With RPBE, we obtain for the Nb atom adsorbed on the Al-terminated (110) surface of D0_22 Al3Nb (ideal cut, lowest-energy termination) (remark: not checked against measurements; its lowest form is Nb on Al's site plus Al adatom; uses lower magnetic states in which it wasn't relaxed) an effective formation energy at 300 °C relative to the stoichiometric bulk crystal of 1.94 eV.

With RPBE, we obtain for the Zr vacancy on Al-terminated D023 Al3Zr(112) (ideal cut, lowest-energy termination) (remark: not checked against measurements) an effective formation energy at 300 °C relative to the stoichiometric bulk crystal of 1.23 eV.

With PBEsol, we obtain for the molybdenum self-interstitial (Mo_{i}) in Mo3Al in Pm-3n, no. 223 (remark: not checked against measurements) an effective defect formation energy in the stoichiometric compound at 300 °C of 7.61 eV.

Calculations on interstitial Si in TaSi2 in P6222 with RPBE (remark: not checked against measurements) yield an effective defect formation energy in the stoichiometric compound at 300 °C of 4.02 eV.

Calculations on the Ni vacancy on Ni/Si-terminated fluorite NiSi2(110) (ideal cut) with PBEsol (remark: not checked against measurements; its lowest form is Si vacancy plus Si on Ni's site; which defect holds an off-stoichiometry is unsure; this ideal face wouldn't be stable in equilibrium) yield an effective formation energy at 300 °C relative to the stoichiometric bulk crystal of 0.19 eV.

With r²SCAN, we obtain for the silicon self-interstitial (Si_{i}) in ZrSi in Cmcm, no. 63 (remark: not checked against measurements) an effective defect formation energy in the stoichiometric compound at 300 °C of 4.68 eV.

With RPBE, we obtain for Si(ads) on the MnP-type RhSi(010) surface (Rh/Si termination) (ideal cut) (remark: not checked against measurements) an effective formation energy at 300 °C relative to the stoichiometric bulk crystal of 0.34 eV.

Calculations on substitutional Al on the Hf sublattice paired with a single Hf vacancy in HfAl in Cmcm, no. 63 with RPBE (remark: the same calculation in r2SCAN missed its lab check on diffusion in compounds; its lowest form is Al vacancy plus 2 × Al on Hf's site) yield an effective defect formation energy in the stoichiometric compound at 300 °C of 3.62 eV.